First-principles data

Within r²SCAN+DMFT at 600 K with no U on the anions, HfTi2N3 (P-3m1) (double counting: following, bands: r2scan, kelvin: 600, wavelength: 633) is found to have a calculated paramagnetic-state gap in the dynamical mean-field theory calculation of optical properties of 0.0 eV, a R(633 nm) from DMFT of 83 %, an α_DMFT(λ = 633 nm) of 62.2 per μm, a ∫σ_DMFT(ω)dω/∫σ_band(ω)dω for ħω below 0.5 eV of 98 %, a solar absorptance αs of the smooth metallic surface (DMFT) of 24 % and a DMFT-calculated visible light transmission (VLT) through a 10 nm layer of 66 %.
VWO4 (Cmmm) (double counting: fixed, bands: r2scan, kelvin: 600, wavelength: 633) was studied in r²SCAN+DMFT at 600 K with no U on the anions and a fixed double counting (remark: as a metal, which may be false), where its calculated paramagnetic-state gap in the dynamical mean-field theory calculation of optical properties equals 0.0 eV, its R(633 nm) from DMFT equals 16 %, its α_DMFT(λ = 633 nm) equals 18.1 per μm, its ∫σ_DMFT(ω)dω/∫σ_band(ω)dω for ħω below 0.5 eV equals 30 %, its solar absorptance αs of the smooth metallic surface (DMFT) equals 74 % and its light transmittance τv (metal film, thickness 10 nm, DMFT) equals 78 %.
NiAlSi (F4̄3m) (double counting: fixed, kelvin: 600, wavelength: 800) was studied in r²SCAN+DMFT at 600 K with a fixed double counting, where its calculated paramagnetic-state gap in the dynamical mean-field theory calculation of optical properties equals 0.0 eV and its R(800 nm) from DMFT equals 89 %.
Within r²SCAN+DMFT at 600 K with no U on the anions, Ca2LaTi3N6 (Pmmn) (double counting: following, bands: r2scan, kelvin: 600, wavelength: 5000) is found to have a calculated paramagnetic-state gap in the dynamical mean-field theory calculation of optical properties of 0.0 eV, a R(5000 nm) from DMFT of 82 %, an α_DMFT(λ = 5000 nm) of 19.2 per μm, a ∫σ_DMFT(ω)dω/∫σ_band(ω)dω for ħω below 0.5 eV of 101 %, a share of incident solar energy absorbed by a flat surface in DMFT of 74 % and a light transmittance τv (metal film, thickness 10 nm, DMFT) of 71 %.
Within r²SCAN+DMFT at 600 K with no U on the anions, Ni3Ga2SbO8 (R-3m) (double counting: following, bands: r2scan, kelvin: 600, wavelength: 5000) is found to have a calculated paramagnetic-state gap in the dynamical mean-field theory calculation of optical properties of 0.0 eV, a R(5000 nm) from DMFT of 90 %, an α_DMFT(λ = 5000 nm) of 21.6 per μm, a ∫σ_DMFT(ω)dω/∫σ_band(ω)dω for ħω below 0.5 eV of 41 %, a share of incident solar energy absorbed by a flat surface in DMFT of 79 % and a light transmittance τv (metal film, thickness 10 nm, DMFT) of 82 %.
LiMgV₄N₆ (P6₃22) (double counting: following, bands: r2scan, kelvin: 600, wavelength: 5000) was studied in r²SCAN+DMFT at 600 K with no U on the anions, where its calculated paramagnetic-state gap in the dynamical mean-field theory calculation of optical properties equals 0.0 eV, its R(5000 nm) from DMFT equals 80 %, its α_DMFT(λ = 5000 nm) equals 19.4 per μm, its ∫σ_DMFT(ω)dω/∫σ_band(ω)dω for ħω below 0.5 eV equals 102 %, its share of incident solar energy absorbed by a flat surface in DMFT equals 57 % and its light transmittance τv (metal film, thickness 10 nm, DMFT) equals 38 %.
Within r²SCAN+DMFT at 600 K with no U on the anions, Ti3N3F (P4/mmm) (double counting: following, bands: r2scan, kelvin: 600, wavelength: 633) is found to have a calculated paramagnetic-state gap in the dynamical mean-field theory calculation of optical properties of 0.0 eV, a R(633 nm) from DMFT of 51 %, an α_DMFT(λ = 633 nm) of 35.8 per μm, a ∫σ_DMFT(ω)dω/∫σ_band(ω)dω for ħω below 0.5 eV of 92 %, a solar absorptance αs of the smooth metallic surface (DMFT) of 46 % and a DMFT-calculated visible light transmission (VLT) through a 10 nm layer of 79 %.
PrFeOS2 (Pbcm) (double counting: fixed, bands: pbesol, kelvin: 600, wavelength: 633) was studied in PBEsol+DMFT at 600 K with no U on the anions and a fixed double counting (remark: as a metal, which may be false; 4f levels left out), where its calculated paramagnetic-state gap in the dynamical mean-field theory calculation of optical properties equals 0.0 eV, its R(633 nm) from DMFT equals 29 %, its α_DMFT(λ = 633 nm) equals 28.4 per μm, its ∫σ_DMFT(ω)dω/∫σ_band(ω)dω for ħω below 0.5 eV equals 30 %, its solar absorptance αs of the smooth metallic surface (DMFT) equals 66 % and its light transmittance τv (metal film, thickness 10 nm, DMFT) equals 58 %.
Within r²SCAN+DMFT at 600 K with no U on the anions and a fixed double counting, TiNbO₄ (I4₁md) (double counting: fixed, bands: r2scan, kelvin: 600, wavelength: 5000) is found to have a calculated paramagnetic-state gap in the dynamical mean-field theory calculation of optical properties of 0.0 eV, a R(5000 nm) from DMFT of 92 %, an α_DMFT(λ = 5000 nm) of 30.4 per μm, a ∫σ_DMFT(ω)dω/∫σ_band(ω)dω for ħω below 0.5 eV of 80 %, a solar absorptance αs of the smooth metallic surface (DMFT) of 69 % and a light transmittance τv (metal film, thickness 10 nm, DMFT) of 92 %.
HfTi₃N₅ (C2/m) (double counting: following, bands: r2scan, kelvin: 600, wavelength: 5000) was studied in r²SCAN+DMFT at 600 K with no U on the anions, where its calculated paramagnetic-state gap in the dynamical mean-field theory calculation of optical properties equals 0.0 eV, its R(5000 nm) from DMFT equals 75 %, its α_DMFT(λ = 5000 nm) equals 24.2 per μm, its ∫σ_DMFT(ω)dω/∫σ_band(ω)dω for ħω below 0.5 eV equals 94 %, its share of incident solar energy absorbed by a flat surface in DMFT equals 67 % and its light transmittance τv (metal film, thickness 10 nm, DMFT) equals 65 %.
Within r²SCAN+DMFT at 600 K with no U on the anions, SmTiN₂ (Pmmn) (double counting: following, bands: r2scan, kelvin: 600, wavelength: 5000) (remark: 4f levels left out) is found to have a calculated paramagnetic-state gap in the dynamical mean-field theory calculation of optical properties of 0.0 eV, a R(5000 nm) from DMFT of 92 %, an α_DMFT(λ = 5000 nm) of 34.7 per μm, a ∫σ_DMFT(ω)dω/∫σ_band(ω)dω for ħω below 0.5 eV of 99 %, a share of incident solar energy absorbed by a flat surface in DMFT of 58 % and a light transmittance τv (metal film, thickness 10 nm, DMFT) of 52 %.
Within r²SCAN+DMFT at 600 K with no U on the anions and a fixed double counting, TaV₃O₆ (R3) (double counting: fixed, bands: r2scan, kelvin: 600, wavelength: 633) (remark: as a metal, which may be false) is found to have a calculated paramagnetic-state gap in the dynamical mean-field theory calculation of optical properties of 0.0 eV, a R(633 nm) from DMFT of 19 %, an α_DMFT(λ = 633 nm) of 12.1 per μm, a ∫σ_DMFT(ω)dω/∫σ_band(ω)dω for ħω below 0.5 eV of 18 %, a solar absorptance αs of the smooth metallic surface (DMFT) of 80 % and a light transmittance τv (metal film, thickness 10 nm, DMFT) of 70 %.